DFT results

GGA-PBEsol run on Na2Sn2(SO4)3 [I2_13] finished: G-modulus = 20 GPa, Young's modulus = 50 GPa
r²SCAN run on FeOsAl4 [I41/amd] finished: G-modulus = 135 GPa, Young's modulus = 326 GPa
r²SCAN run on wurtzite AlAs finished: G-modulus = 44 GPa, Young's modulus = 110 GPa [experiment: AlAs (F-43m): shear modulus = 42.4 GPa, Young's modulus = 116 GPa]
r²SCAN run on Ta4Os [I4/m] finished: G-modulus = 93 GPa, Young's modulus = 248 GPa
r²SCAN run on Ni3Ir2P3 [I4/mmm] finished: G-modulus = 73 GPa, Young's modulus = 195 GPa
r²SCAN run on Hf3Os2Au2 [I4/mmm] finished: G-modulus = 81 GPa, Young's modulus = 215 GPa
r2SCAN+rVV10 run on Rb5Gd2Sc3O10 [Cmcm] finished: G-modulus = 56 GPa, Young's modulus = 142 GPa
r2SCAN+rVV10 run on ordered CsSbTe0.25S1.75 [P-1] finished: G-modulus = 9 GPa, Young's modulus = 24 GPa
r²SCAN run on RuGaAl [P4/nmm] finished: G-modulus = 124 GPa, Young's modulus = 304 GPa
GGA-PBEsol run on NaTi3Ru2IrAlBi [I-4m2] finished: G-modulus = 46 GPa, Young's modulus = 116 GPa
r²SCAN run on Hf2NiSi4SbTe [Cmmm] finished: G-modulus = 74 GPa, Young's modulus = 180 GPa
r²SCAN run on Co3GeSi5 [P-3m1] finished: G-modulus = 70 GPa, Young's modulus = 185 GPa
r2SCAN+rVV10 run on ordered In0.5Ga0.5Sb [Pna2_1] finished: G-modulus = 28 GPa, Young's modulus = 70 GPa
r²SCAN run on ScCuGe [P-62m] finished: G-modulus = 75 GPa, Young's modulus = 185 GPa
r2SCAN+U run on Ba2In2O5 [Ama2] finished: G-modulus = 43 GPa, Young's modulus = 114 GPa
r2SCAN+rVV10 run on SnO [P4/ncc] finished: G-modulus = 14 GPa, Young's modulus = 35 GPa